DFT results

* trigonal In6Ga6S6Te5Se (P31m): PET-OMat-S+D3(BJ) (machine-learned potential) formation energy -0.40 eV atom⁻¹
* monoclinic Zn6MoWN8 (Pm): DFT (PBEsol) formation energy -0.30 eV atom⁻¹
* monoclinic Pt4SiGe3 (Pm): WC (remark: doubtful: it includes the strain energy of another functional's geometry) formation energy -0.55 eV atom⁻¹
* orthorhombic PdPtSiGe (Pmc21): DFT-LDA formation energy -0.57 eV atom⁻¹
* L12 ScIn3: PW91 (remark: doubtful: it includes the strain energy of another functional's geometry) formation energy -0.29 eV atom⁻¹
* monoclinic Ta3ReS4Te4 (Pm): PBE+D3(BJ) formation energy -0.68 eV atom⁻¹
* Na6AuCuO4 (Cmmm): WC (remark: doubtful: it includes the strain energy of another functional's geometry) formation energy -1.14 eV atom⁻¹
* trigonal Al8Te2Se3S3 (P3m1): PBE+D3(BJ) formation energy -0.61 eV atom⁻¹
* Cd3HgSeTe3 (R3m): PET-MAD-S 1.6 (machine-learned potential) formation energy -0.51 eV atom⁻¹
* orthorhombic In2Al2As3Sb (Amm2): DFT-LDA formation energy -0.25 eV atom⁻¹
* trigonal GaAl3N4 (P3m1): PBE+D3 (remark: doubtful: it includes the strain energy of another functional's geometry) formation energy -1.29 eV atom⁻¹
* AlInGa4P4As2 (Cm): r2SCAN meta-GGA (remark: doubtful: it includes the strain energy of another functional's geometry) formation energy -0.50 eV atom⁻¹
* monoclinic In2GaSb3 (Pm): DFT-LDA (remark: doubtful: it includes the strain energy of another functional's geometry) formation energy -0.06 eV atom⁻¹
* Pt6Si2Ge (P-6): DFT (PBEsol) formation energy -0.58 eV atom⁻¹
* Sc2TaVO8 (I-4): DFT (PBEsol) formation energy -3.09 eV atom⁻¹
* orthorhombic MnVO4 (Pmn21): DFT (PBE) formation energy -1.98 eV atom⁻¹
* tetragonal MnSi2 (manganese disilicide) (I4/mcm): DFT (PBE) formation energy -0.25 eV atom⁻¹
* cubic CaMg3O4 (Pm-3m): TPSS (remark: doubtful: it includes the strain energy of another functional's geometry) formation energy -2.73 eV atom⁻¹
* Cs3K3ZnSe4 (P63mc): DFT (PBEsol) (remark: doubtful: it includes the strain energy of another functional's geometry) formation energy -1.19 eV atom⁻¹
* monoclinic Bi5Sb3Te3Se3 (Cm): DFT-LDA formation energy -0.15 eV atom⁻¹
* orthorhombic SnPb3Ge2Si2 (Fmm2): r2SCAN+SOC (remark: doubtful: it includes the strain energy of another functional's geometry) formation energy 0.28 eV atom⁻¹
* Sn3SSe2 (P-3m1): DFT (PBE) (remark: doubtful: it includes the strain energy of another functional's geometry) formation energy -0.41 eV atom⁻¹
* Cd4SSe3 (Cm): SevenNet-l3i5 (machine-learned potential) formation energy -0.63 eV atom⁻¹
* trigonal CdHgTe2 (P3m1): optB86b-vdW (remark: doubtful: it includes the strain energy of another functional's geometry) formation energy -0.20 eV atom⁻¹
* monoclinic RbInBr4 (P21/c): PBE+D3(BJ) (remark: doubtful: it includes the strain energy of another functional's geometry) formation energy -1.35 eV atom⁻¹
* tetragonal IrCuAl4 (I422): DFT (PBE) (remark: doubtful: it includes the strain energy of another functional's geometry) formation energy -0.42 eV atom⁻¹
* Sb4P3I3, sheet: DFT (PBE) formation energy -0.06 eV atom⁻¹
* TiMo3CN3 (P3m1): r2SCAN meta-GGA (remark: doubtful: it includes the strain energy of another functional's geometry) formation energy -0.60 eV atom⁻¹
* Zn3CdSe2S2 (Pm): PET-OMat-S (machine-learned potential) formation energy -0.71 eV atom⁻¹
* hexagonal BN (boron nitride) (P-6m2), two-dimensional crystal, number of layers: 1: r2SCAN+rVV10 (remark: doubtful: it includes the strain energy of another functional's geometry) formation energy -1.39 eV atom⁻¹
* rhombohedral Zr3CN (R3c): DFT (PBE) (remark: doubtful: it includes the strain energy of another functional's geometry) formation energy -1.09 eV atom⁻¹
* trigonal ScCuS2 (P3m1): r2SCAN meta-GGA (remark: doubtful: it includes the strain energy of another functional's geometry) formation energy -1.52 eV atom⁻¹